YScN2 (space group Pmmm)
functional: PBEsol
cell volume per atom: 12.8 Å3/atom

MgPdF4 (space group Cmmm), (010) slab, 6.7 Å film
functional: HISS
remark: doubtful
calculated minimum direct band gap: 2.477 eV

ThCr2Si2-type HoFe2Si2 (space group I4/mmm)
functional: HSE06
magnetic moment per atom: 1.19 μ_B/atom

BaNb2O6 (space group C2/m)
functional: TASK
effective mass of electrons: 1.10 m0

FePd3 (space group I4/mmm)
functional: MEAM (force field)
isotropic shear modulus μ (Hill approximation): 45.23 GPa
modulus of elasticity (Hill average): 125.0 GPa
elastic stiffness c11: 213.3 GPa
elastic stiffness c12: 164.5 GPa
elastic stiffness c13: 152.4 GPa
elastic stiffness c33: 214.5 GPa

Sc2AgGa (space group Fm-3m), Pt incorporated on the Ga sublattice, 1 in 8
functional: HSE06
ΔE_sub: -1.51 eV

RhAuIn4, thin (101)-oriented layer, about 7 Å thick ({111} on the underlying cubic axes), with Tl for the outermost In
functional: r²SCAN
remark: doubtful
density of states within about 0.2 eV of the Fermi energy: 0.514 states/eV per atom

Y2Rh2Zn (space group C2/c), (100) slab, 19.1 Å film
functional: PBEsol
density of states within about 0.2 eV of the Fermi energy: 0.567 states/eV per atom

BaNi2Ge (space group P63/mmc)
functional: r²SCAN
formation energy per atom: -0.37 eV atom⁻¹

Ba2SrCaO4 (space group P4/mmm)
functional: SCAN+rVV10
calculated band gap: 2.46 eV

MgAg2TiSe4 (space group I-4), neutral vacant Se site, 32-atom cell, from the pure elements
functional: r²SCAN
defect formation enthalpy ΔH_f: 3.06 eV

Hf3TiIn (space group Cmcm), (001) slab, 8.7 Å film
functional: HSE06
calculated band gap: 0.00 eV